Computed values

monoclinic SnTiS2Te2 in No. 6 by PBE+D3(BJ) => calculated band gap 0.00 eV
ordered W0.5Mo0.5S2, two-dimensional structure, +1% biaxial strain in its plane by DFT-HSE06 => VBM depth below vacuum 6.25 eV
pyrite-type IrO2 by DFT-r2SCAN => electronic DOS in a window of about ±0.4 eV centered on the Fermi energy 0.616 states/eV per atom, Hill shear modulus 156.9 GPa, E_Hill 405.7 GPa, ΔE relative to the rutile structure 86.79 meV atom⁻¹, ν_H 0.293, polycrystalline P-wave velocity 6.468 km s⁻¹
orthorhombic Pd2NiGa in No. 25 by DFT (LDA) => heat of formation -0.32 eV/atom
TiNbTa2Si8 in C222, -2.4% biaxial strain in the (010) plane by DFT-PBE => electronic DOS in a window of about ±0.4 eV centered on the Fermi energy 0.298 states/eV per atom, E(ε) − E(0) 25.47 meV atom⁻¹, average in-plane normal stress (+ tensile, − compressive) -12.18 GPa
orthorhombic MoRhAl in No. 47 by DFT-PBEsol => mean atomic volume 16.9 Å^3/atom
Zr3As in P63/mmc by DFT-PBEsol => heat of formation -0.45 eV/atom
CuSnO2 in P4mm, +3% biaxial strain in the (001) plane, other dimensions held by DFT (LDA) => E(ε) − E(0) 22.12 meV atom⁻¹, average in-plane normal stress (+ tensile, − compressive) 7.256 GPa
In4Ga4P5As3 in Cm, +1.6% uniaxial strain along [010], other dimensions held by DFT-PBE => E(ε) − E(0) 2.096 meV atom⁻¹, axial stress under uniaxial loading (tensile positive) 1.766 GPa
cubic MgZnGa4O8 in No. 216 by MS2 => calculated band gap 3.01 eV; vs lab value: Zn0.5Mg0.5Ga2O4 (alloy, spinel, Fd-3m): optical gap = 4.75 eV (single crystal, 298 K, direct, from α² extrapolation, optical absorption)
trigonal ordered Sc0.5Al0.5N in No. 156, at 20 GPa by DFT-PBE => directionally averaged hole effective mass (harmonic mean) 0.410 mₑ
orthorhombic PbSiGe2 in No. 25, +4.5% uniaxial strain along [100] by DFT-PBE => a-axis length 4.391 Å, b-axis lattice constant 4.236 Å, c lattice constant 5.981 Å, density ρ 5.680 g cm⁻³, average nearest-neighbour interatomic distance 2.577 Å, shortest center-to-vertex distance in the Pb coordination polyhedron 2.683 Å
monoclinic RbNa7Co2O6 in No. 12 by DFT-r2SCAN => net spin moment 0.00 μ_B/atom
tetragonal HfCrN2 in No. 123 by SevenNet-l3i5 (machine-learned potential) => heat of formation -1.09 eV/atom
monoclinic SnGe5 in No. 4 by PET-MAD-S 1.6 (machine-learned potential) => heat of formation 0.21 eV/atom
B1-MoN in Fm-3m by DFT-PBE => electronic DOS in a window of about ±0.2 eV centered on the Fermi energy 0.858 states/eV per atom, average Fermi velocity 5.973 10⁵ m/s